DFT results

| crystal | space group | case | functional | remark | result |
|---|---|---|---|---|---|
| In-Ga-O in the amorphous phase (In:Ga at. ratio 1:2) | - | Ga atom (bonded to 4 O at 1.83 to 1.90 Å), non-defective cell, melt-quench realization 7 | HSE06 on r²SCAN geometries | such values missed their lab check; a learned potential made the glass | quadrupole coupling C_Q of ⁷¹Ga -24.2 MHz |
| α-cristobalite SiO2(101) slab with 4.9 single Si–OH groups per square nanometer of surface | - | reaction Ga-O-H* + Zr(NMe2)4 → Ga-O-Zr(NMe2)3* + HNMe2 (next cycle's ligand exchange; following O-H* + GaMe3 → O-GaMe2* + CH4 and then O-GaMe2* + H2O → O-GaMe(OH)* + CH4 and then O-GaMe(OH)* + H2O → O-Ga(OH)2* + CH4; the grafted Ga is bonded to one O and one OH of the surface), 1.63 nm² supercell | HSE06-D3(BJ)//r²SCAN+rVV10 | r2SCAN+rVV10 missed its lab check on barriers; a lower path may exist; other bonds change too; the starting surface has a lower form | activation barrier (from the adsorbed state) 0.62 eV; transition-state energy (relative to the separated reactants) -1.79 eV; reverse barrier (from the adsorbed products) 1.33 eV; overall barrier (largest rise from any state to a later one, desorption included) 1.74 eV |
| H-decorated V_O near the interface between amorphous Al2O3 and the (-201) face of β-Ga2O3 | - | 6.0 Å into β-Ga2O3 from interface 1 | HSE06 hybrid DFT | one site in one model; a metastable level; the passivant doesn't stay bonded at the defect; its depth differs with its charge; this method missed its lab check | transition level above valence band of β-Ga2O3 (+3/+2) 3.63 eV |
| nickel substituting for Al at the (211) twin boundary in θ-CuAl2 | - | number of solute atoms per unit GB area = 1.36 nm⁻² | RPBE | not checked against measurements; may include another fault beside the boundary | segregation energy from the same sort of site in bulk CuAl2 (negative if bound) (most stable site) -0.71 eV |
| CH2CHCHCCH2* dissociating to CH2CCHCCH2* + H* on Al/Cu-terminated η2-CuAl(001) (b < c < a) | - | - | harmonic transition-state theory on rev-vdW-DF2 | this method missed its lab check on barriers | log10 of the forward rate constant in s⁻¹ (200 °C) -0.3; log10 of the forward rate constant in s⁻¹ (300 °C) 2.1; log10 of the forward rate constant in s⁻¹ (400 °C) 3.7; log10 of the backward rate constant in s⁻¹ (300 °C, per site at unit coverages) 6.6; log10 of the reaction probability per collision from the gas (300 °C) 0.0 |
| a-ZrO2-coated a-SiO2 | - | Si atom (bonded to 4 O at 1.59 to 1.71 Å; 2.1 Å from the defect's centre; 1.6 Å into the amorphous SiO2 from the interface) at an O vacancy (charge +2; 0.3 Å into the amorphous ZrO2 from the interface) in a stack | HSE06 hybrid DFT | one small model of the interface; includes a wider rearrangement of the stack; atoms move off their sites | intrinsic-atomic-orbital (IAO) charge of Si (ground state) 1.80 e |
| Al5W | P6322 | interstitial N next to a vacancy of Al, vacancy on the 2d Al site | PBEsol + defect scattering theory | not checked against measurements; only the initial slope, as a whole at.% may add far less; probably only metastable against splitting into two defects | residual resistivity in the dilute limit (averaged over directions) 55.8 μΩ cm per at.% |
| CoAl (cobalt monoaluminide) | Pm-3m, No. 221 | phosphorus trapped by the cobalt vacancy | PBEsol on rescaled r²SCAN geometries | not checked against measurements; run without spin, though r2SCAN would give the crystal moments; the small cell strains the interstitial, raising its energy | log10 of the vacancies per host atom needed to trap half of the P (100 °C) -57.0; log10 of the vacancies per host atom needed to trap half of the P (400 °C) -31.5; log10 of the vacancies per host atom needed to trap half of the P (800 °C) -19.6 |